DFT results

orthorhombic AgNa₃O₂ (space group Ibam), interstitial hydrogen atom | r²SCAN with HSE06 band edges | transition level above valence band (+1/0) 1.44 eV | transition level below conduction band (+1/0) 0.84 eV | transition level above valence band (0/-1) 1.99 eV | transition level below conduction band (0/-1) 0.28 eV
Mg2HgCdS4 (space group I-42m), Al on Mg's site, in the growth that favours it most | r²SCAN with HSE06 band edges | formation energy with Fermi level in mid gap -0.26 eV
AlMo4S8 (space group F-43m), (311) surface, ending in S over S, Al (out of AlMo) and 2 Mo, from the bulk band edges | r2SCAN meta-GGA | electron affinity 5.11 eV
cubic BeCd₃Se₄ (space group P-43m), indium at the cadmium position, under the most favorable growth conditions for the defect | r²SCAN+rVV10 with HSE06 band edges | formation energy with Fermi level in mid gap -0.24 eV
orthorhombic Ca₂SnO₄ (calcium orthostannate) (space group Pbam), neodymium at the calcium position | r²SCAN with HSE06 band edges (remark: 4f levels left out) | transition level above valence band (+1/0) 4.46 eV | transition level below conduction band (+1/0) 0.04 eV
Sc2Te3 (space group Fddd), neutral Te vacancy, site 32h at 0.12 0.37 0.54, Te-rich | r²SCAN+rVV10 | formation energy 2.97 eV
(100) C1b SnAuMn surface, terminated by a half-occupied layer of Au, with MnSn beneath | r2SCAN meta-GGA | surface energy 1.04 J/m2
(103) tetragonal Pd₂UGe₂ surface (space group I4/mmm), Pd-terminated, with Ge beneath | r2SCAN meta-GGA | moment within spheres of topmost atoms (U) 2.52 μB
beta-Si3N4 (space group P63/m), C on Si's site next to P on Si's site | HSE06 hybrid DFT (remark: C_Si–P_Si(-5) can rearrange into a lower defect; C_Si–P_Si(-5) has rearranged away from the named sites; the host may rearrange around C_Si–P_Si(-5); C_Si–P_Si(-5) may not be converged; some electrons of C_Si–P_Si(-5) may be the host's own; C_Si(-4) can rearrange into a lower defect; some electrons of C_Si(-4) may be the host's own; C_Si(-4) may not be converged; some electrons of P_Si(-3) may be the host's own) | binding energy (positive if they attract) (Fermi level at the conduction band's bottom) -0.51 eV
(10-1) triclinic C₁₆H₁₅CdClN₂O₂S surface (space group P-1), H-terminated, with H (out of CH₂), S, C, a half-occupied layer of C, H, CH (out of CH₂), CH and C beneath, from the bulk band edges | r²SCAN+rVV10 | ionization energy 5.63 eV
luzonite-type In₀.₂₅Ga₀.₇₅As, antisite arsenic on the indium sublattice | r²SCAN+rVV10 with HSE06 band edges | unpaired electrons (charge +2) 0.00 | unpaired electrons (charge +1) 1 | unpaired electrons (charge 0) 0.00
(102) tetragonal ordered Hg₀.₂₅Cd₀.₇₅Te surface (space group I-42m), HgCd₃Te₄-terminated, with HgCd₃Te₄ beneath, from the bulk band edges | r²SCAN+rVV10 | electron affinity 4.65 eV